Calculations on tetragonal CoGa$_3$(001) deposited on cubic BaNbO$_3$(100), fit 2 with r2SCAN+rVV10 yield a work of separation of 2.00 J/m², a shortest distance across of 1.92 Å and a contact potential of 2.10 eV. With r2SCAN+rVV10, we obtain for Fd-3m ZnGa2O4(100) on Pnma SrHfO3(010) a work of separation of 2.07 J/m², a shortest distance across of 1.90 Å and an interface dipole of 1.04 eV. With r2SCAN+rVV10, we obtain for tetragonal NiSi$_3$P$_4$(102) deposited on α-AlAsO$_4$(01$\bar{1}$2) a work of separation of 1.12 J/m², a shortest distance across of 1.57 Å and an interface dipole of -1.76 eV. With r2SCAN+rVV10, we obtain for hexagonal WC(10$\bar{1}$1) deposited on hexagonal Hf(0001), fit 2 a work of separation of 4.79 J/m², a shortest distance across of 2.33 Å and a contact potential of -0.442 eV.